Simulation summary

CaFe4Sb12 (Im-3) by r2SCAN meta-GGA => mean Bader charge (Ca) 1.41 e, mean Bader charge (Fe) 0.01 e, mean Bader charge (Sb) -0.12 e
Ti3MoIn2 (Cmmm) by r2SCAN meta-GGA => mean Bader charge (Ti) 1.04 e, mean Bader charge (Mo) -1.29 e, mean Bader charge (In) -0.91 e
C3H6IN3S2 (#15) by r²SCAN+rVV10 => mean Bader charge (C) 0.68 e, mean Bader charge (H) 0.36 e, mean Bader charge (N) -1.31 e, mean Bader charge (S) 0.21 e, mean Bader charge (I) -0.70 e
TaZr2HfN4 (#10) by r2SCAN meta-GGA => mean Bader charge (Hf) 2.11 e, mean Bader charge (Zr) 1.89 e, mean Bader charge (Ta) 1.99 e, mean Bader charge (N) -1.97 e
Pd4AuAl (C2/m) by r2SCAN meta-GGA => mean Bader charge (Pd) -0.38 e, mean Bader charge (Au) -0.32 e, mean Bader charge (Al) 1.85 e
NbNaOBr4 (#5) by r²SCAN+rVV10 => mean Bader charge (Na) 0.90 e, mean Bader charge (Nb) 2.44 e, mean Bader charge (O) -1.07 e, mean Bader charge (Br) -0.57 e
Cr2Lu2C3 (#12) by r2SCAN meta-GGA => mean Bader charge (Lu) 1.70 e, mean Bader charge (Cr) 0.98 e, mean Bader charge (C) -1.78 e
ordered Sc3Hf1.5Zr0.5 (#11) by r2SCAN meta-GGA => mean Bader charge (Sc) 0.99 e, mean Bader charge (Hf) -1.53 e, mean Bader charge (Zr) -1.33 e
Ga2CuNi9 (#123) by r2SCAN meta-GGA => mean Bader charge (Ni) -0.11 e, mean Bader charge (Cu) 0.04 e, mean Bader charge (Ga) 0.46 e
HfSe3 (#11) by r²SCAN+rVV10 => mean Bader charge (Hf) 2.03 e, mean Bader charge (Se) -0.68 e
Pb2MgIrO6 (P21/c) by r2SCAN meta-GGA => mean Bader charge (Pb) 1.48 e, mean Bader charge (Mg) 1.77 e, mean Bader charge (Ir) 2.19 e, mean Bader charge (O) -1.15 e
SnCaCs2Br6 (#225) by r²SCAN+rVV10 => mean Bader charge (Cs) 0.88 e, mean Bader charge (Ca) 1.54 e, mean Bader charge (Sn) 1.24 e, mean Bader charge (Br) -0.76 e
Pt2YSi2 (#69) by r2SCAN meta-GGA => mean Bader charge (Y) 1.79 e, mean Bader charge (Pt) -1.36 e, mean Bader charge (Si) 0.47 e
AlEu2SbO7 (#74) by r2SCAN meta-GGA => mean Bader charge (Eu) 2.07 e, mean Bader charge (Al) 2.59 e, mean Bader charge (Sb) 3.08 e, mean Bader charge (O) -1.40 e
SnNb2Ti (#123) by r2SCAN meta-GGA => mean Bader charge (Ti) 1.01 e, mean Bader charge (Nb) 0.09 e, mean Bader charge (Sn) -1.18 e
TaCoO4 (#12) by r²SCAN+U => mean Bader charge (Co) 1.59 e, mean Bader charge (Ta) 2.98 e, mean Bader charge (O) -1.14 e
C22H12F8N6NiO2 (#2) by r²SCAN+rVV10 => mean Bader charge (Ni) 1.01 e, mean Bader charge (C) 0.59 e, mean Bader charge (O) -1.20 e, mean Bader charge (N) -1.27 e, mean Bader charge (H) 0.11 e, mean Bader charge (F) -0.67 e
AlMgSc (#194) by r2SCAN meta-GGA => mean Bader charge (Sc) 1.27 e, mean Bader charge (Mg) 1.42 e, mean Bader charge (Al) -2.68 e
double perovskite NbDyBa2O6 by r2SCAN meta-GGA => mean Bader charge (Ba) 1.59 e, mean Bader charge (Dy) 2.16 e, mean Bader charge (Nb) 2.87 e, mean Bader charge (O) -1.37 e
C6H12N6O9Pb (#2) by r²SCAN+rVV10 => mean Bader charge (Pb) 1.53 e, mean Bader charge (C) 0.93 e, mean Bader charge (O) -0.81 e, mean Bader charge (N) -0.56 e, mean Bader charge (H) 0.29 e
Pt3Y7 (#186) by r2SCAN meta-GGA => mean Bader charge (Y) 1.20 e, mean Bader charge (Pt) -2.81 e
NaC10NF14 (P-1) by r²SCAN+rVV10 => mean Bader charge (Na) 0.90 e, mean Bader charge (C) 0.97 e, mean Bader charge (N) -1.23 e, mean Bader charge (F) -0.67 e
Ca4Ag3Au (P4/mmm) by r2SCAN meta-GGA => mean Bader charge (Ca) 1.35 e, mean Bader charge (Ag) -1.29 e, mean Bader charge (Au) -1.52 e
CuC10N2H6Br6 (P-1) by r²SCAN+rVV10 => mean Bader charge (Cu) 0.94 e, mean Bader charge (C) 0.22 e, mean Bader charge (N) -1.32 e, mean Bader charge (H) 0.12 e, mean Bader charge (Br) -0.20 e
C7H5NOS (#2) by r²SCAN+rVV10 => mean Bader charge (C) 0.16 e, mean Bader charge (H) 0.17 e, mean Bader charge (O) -1.25 e, mean Bader charge (N) -1.39 e, mean Bader charge (S) 0.64 e
Pt3FeMn (#15) by r2SCAN meta-GGA => mean Bader charge (Mn) 1.03 e, mean Bader charge (Fe) 0.89 e, mean Bader charge (Pt) -0.64 e
PaLiNaTe3 (#63) by r²SCAN+rVV10 => mean Bader charge (Na) 0.88 e, mean Bader charge (Li) 0.86 e, mean Bader charge (Pa) 1.90 e, mean Bader charge (Te) -1.21 e
NbCrF6 (#2) by r²SCAN+U => mean Bader charge (Cr) 1.66 e, mean Bader charge (Nb) 2.73 e, mean Bader charge (F) -0.73 e
ordered MnGa0.5Al0.5 (#47) by r2SCAN meta-GGA => mean Bader charge (Mn) -0.06 e, mean Bader charge (Ga) -0.52 e, mean Bader charge (Al) 0.64 e
AlIn2Pt9 (#123) by r2SCAN meta-GGA => mean Bader charge (Pt) -0.50 e, mean Bader charge (In) 1.14 e, mean Bader charge (Al) 2.18 e
AlAu3Y4 (#25) by r2SCAN meta-GGA => mean Bader charge (Y) 1.68 e, mean Bader charge (Au) -1.93 e, mean Bader charge (Al) -0.91 e
cobaltoblödite (Na2Co(SO4)2·4H2O) by r²SCAN+U => mean Bader charge (Na) 0.90 e, mean Bader charge (Co) 1.49 e, mean Bader charge (H) 0.64 e, mean Bader charge (S) 4.07 e, mean Bader charge (O) -1.38 e